Calculated properties

When the reaction SiCl4* → SiCl3* + Cl* on Si-terminated TaSi2(10-12) precovered with 11.8 Si per nm² (1.53 nm² cell) is calculated with rev-vdW-DF2 (remark: DFT didn't follow the whole path), the Si-Cl separation at the saddle point for the dissociating bond is 2.25 Å, the magnitude of the imaginary vibrational wavenumber at the saddle point, slab kept rigid is 41 1/cm, the q_ads(TS), net Bader charge is -0.52 e and the ZPE correction to the forward barrier is -0.03 eV. We ran rev-vdW-DF2 on the splitting of surface-bound SiBrCl₂ into surface-bound SiBrCl and one chlorine adatom on the molybdenum/silicon-terminated (110) face of tetragonal MoSi₂ and found that its Si-Cl separation at the saddle point for the dissociating bond is 3.32 Å, its magnitude of the imaginary vibrational wavenumber at the saddle point, slab kept rigid is 18 1/cm, its q_ads(TS), net Bader charge is -0.76 e and its ZPE correction to the forward barrier is -0.01 eV. When SiClF₃(ads) → SiF₃(ads) + Cl(ads) on Ti₅Si₃(0001) with mixed Si/Ti termination is calculated with rev-vdW-DF2 (remark: the program warned about an electronic state), the Si-Cl separation at the saddle point for the dissociating bond is 4.12 Å, the magnitude of the imaginary vibrational wavenumber at the saddle point, slab kept rigid is 71 1/cm, the q_ads(TS), net Bader charge is -1.53 e and the ZPE correction to the forward barrier is -0.01 eV. We ran rev-vdW-DF2 on SiBrCl₃* dissociation to SiBrCl₂* + Cl* over Si-terminated HfSi(210) (lattice constants b < c < a) and found that its Si-Cl separation at the saddle point for the dissociating bond is 2.15 Å, its magnitude of the imaginary vibrational wavenumber at the saddle point, slab kept rigid is 72 1/cm, its q_ads(TS), net Bader charge is -0.39 e and its ZPE correction to the forward barrier is -0.02 eV.